[r2SCAN+rVV10] EtOH adsorbed on Ge(111), with one Cl on each top Ge atom, non-dissociative adsorption, θ = 0.80 nm⁻²: shortest non-bonded adsorbate H to surface Cl distance = 2.64 Å
[r2SCAN+rVV10] Zr(NEtMe)4 adsorbed on Si(111), with one Cl on each top Si atom, non-dissociative adsorption, θ = 0.65 nm⁻² (remark: the gap nearly closes, so it's sensitive to the cell and method): shortest non-bonded adsorbate H to surface Cl distance = 2.76 Å, largest change in Zr-N bond length on adsorption = 0.026 Å, largest change in C-H bond length on adsorption = -0.010 Å